rVV10 gives O3-CoO2 an electronic density of states near the Fermi level (within about 0.2 eV) of 0.845 states/eV per atom, an avg. Fermi velocity vF of 1.506 10⁵ m/s, a spin polarisation in the vicinity of the Fermi level of -63.85 % and a maximum atom-resolved spin moment of 0.662 Bohr magnetons. GGA-PBEsol predicts that the (100) face of LaAu2ZnGa (space group I-4m2, No. 119) (4.3 Å thick) has an electronic density of states near the Fermi level (within about 0.2 eV) of 1.206 states/eV per atom. MS-PBEl predicts that the (001) surface of AuAsTe (space group P-1) (12.1 Å film) has an electronic density of states near the Fermi level (within about 0.2 eV) of 0.389 states/eV per atom. HISS predicts that La2NiS (space group Cmcm, No. 63) has an electronic density of states near the Fermi level (within about 0.2 eV) of 0.517 states/eV per atom. AM05 predicts that La3B4 (space group Immm, No. 71) has an electronic density of states near the Fermi level (within about 0.2 eV) of 0.671 states/eV per atom. vdW-DF-cx gives a two-dimensional structure of IrNi3Se8 (space group P-3m1, No. 164) (2-layer) an electronic density of states near the Fermi level (within about 0.2 eV) of 0.411 states/eV per atom. r2SCAN+SOC predicts that the (101) surface of BaRuP (space group P4/nmm) (14.9 Å film) has an electronic density of states near the Fermi level (within about 0.2 eV) of 0.609 states/eV per atom. vdW-DF3-opt1 predicts that the (110) surface of HfNb2Mo8 (space group C2/m) (9.3 Å film) has an electronic density of states near the Fermi level (within about 0.2 eV) of 0.995 states/eV per atom. r2SCAN+rVV10 predicts that the (100) face of Fe4Pt2Pd3 (space group C2/m, No. 12) (8.0 Å thick) has an electronic density of states near the Fermi level (within about 0.2 eV) of 0.760 states/eV per atom, a spin polarisation in the vicinity of the Fermi level of -68.37 % and a maximum atom-resolved spin moment of 3.412 Bohr magnetons. vdW-DF3-opt2 gives the (100) face of TiPd7 (space group I4/mmm, No. 139) (9.7 Å thick) an electronic density of states near the Fermi level (within about 0.2 eV) of 0.800 states/eV per atom. GGA-PBEsol predicts that the (100) face of CrP2 (space group C2/m, No. 12) (17.6 Å thick) has an electronic density of states near the Fermi level (within about 0.2 eV) of 0.369 states/eV per atom. GGA-PBEsol gives the (001) face of Cu4MnTe4 (space group I-42m, No. 121) (11.8 Å thick) an electronic density of states near the Fermi level (within about 0.2 eV) of 0.470 states/eV per atom, a spin polarisation in the vicinity of the Fermi level of 44.33 % and a maximum atom-resolved spin moment of 3.527 Bohr magnetons. HISS gives the (100) face of Hf4AlP (space group I422, No. 97) (9.8 Å thick) an electronic density of states near the Fermi level (within about 0.2 eV) of 0.385 states/eV per atom. GGA-PBEsol predicts that the (110) face of YScInAl (space group F-43m, No. 216) (12.5 Å thick) has an electronic density of states near the Fermi level (within about 0.2 eV) of 0.693 states/eV per atom. GGA-PBEsol gives the (311) face of IrPt3 (space group Pm-3m, No. 221) (11.7 Å thick) an electronic density of states near the Fermi level (within about 0.2 eV) of 1.462 states/eV per atom. SOGGA predicts that the (110) face of L21 ScCu2Al (6.5 Å thick) has an electronic density of states near the Fermi level (within about 0.2 eV) of 0.572 states/eV per atom. rVV10 gives the (10-10) surface of Zr3Pt2AuAl3 (space group P-62m) (17.7 Å film) an electronic density of states near the Fermi level (within about 0.2 eV) of 0.601 states/eV per atom. vdW-DF-cx gives the (101) face of RuIr5Ga4 (space group P4/mmm, No. 123) (11.2 Å thick) an electronic density of states near the Fermi level (within about 0.2 eV) of 0.620 states/eV per atom. SCAN+rVV10 predicts that the (101) face of V3Ni2 (space group I4/mmm, No. 139) (9.9 Å thick) has an electronic density of states near the Fermi level (within about 0.2 eV) of 1.169 states/eV per atom. v2-sregTM predicts that the (11-20) face of ScAuSi (space group P-6m2, No. 187) (6.3 Å thick) has an electronic density of states near the Fermi level (within about 0.2 eV) of 0.511 states/eV per atom. r2SCAN meta-GGA gives the (101) surface of Ti3Ru2 (space group P4/mmm) (11.9 Å film) an electronic density of states near the Fermi level (within about 0.2 eV) of 0.700 states/eV per atom. r2SCAN+SOC gives ScTi4Ir5 (space group P4/mmm, No. 123) an electronic density of states near the Fermi level (within about 0.2 eV) of 0.745 states/eV per atom. DFT-LDA gives the (100) face of CeCu2Si2 (space group I4/mmm, No. 139) (8.1 Å thick) an electronic density of states near the Fermi level (within about 0.2 eV) of 2.728 states/eV per atom. vdW-DF2 predicts that the (110) surface of W4Mo4Cr (space group Fmmm) (8.0 Å film) has an electronic density of states near the Fermi level (within about 0.2 eV) of 1.024 states/eV per atom. GGA-PBEsol gives the (100) surface of BaAuAgGe2 (space group I-4m2) (4.6 Å film) an electronic density of states near the Fermi level (within about 0.2 eV) of 0.637 states/eV per atom. MS-PBEl predicts that the (100) surface of ThNiSi (space group I41md) (8.1 Å film) has an electronic density of states near the Fermi level (within about 0.2 eV) of 0.785 states/eV per atom. HSE06 hybrid DFT gives the (100) face of TiRhSi (space group Pnma, No. 62) (6.2 Å thick) an electronic density of states near the Fermi level (within about 0.2 eV) of 0.385 states/eV per atom. GGA-PBEsol predicts that a (11-20) film of Mg4Pt2GaGe (about 11 Å thick (on the ordered crystal's own axes), with Hg for the outermost Mg) (remark: doubtful) has an electronic density of states near the Fermi level (within about 0.2 eV) of 0.345 states/eV per atom. MS0 predicts that the (110) surface of V2MoCr (space group Fm-3m) (12.6 Å film) has an electronic density of states near the Fermi level (within about 0.2 eV) of 1.007 states/eV per atom. HSE12s predicts that Ni2SnSb (space group P-6m2, No. 187) has an electronic density of states near the Fermi level (within about 0.2 eV) of 0.356 states/eV per atom and an avg. Fermi velocity vF of 9.015 10⁵ m/s. GGA-PBEsol predicts that a (100) film of YPd2Au8 (about 7 Å thick (on the ordered crystal's own axes), with Cu for the outermost Au) (remark: doubtful) has an electronic density of states near the Fermi level (within about 0.2 eV) of 0.435 states/eV per atom. HSE06 hybrid DFT predicts that the (001) surface of Mg5In6Al (space group Immm) (6.8 Å film) has an electronic density of states near the Fermi level (within about 0.2 eV) of 0.501 states/eV per atom.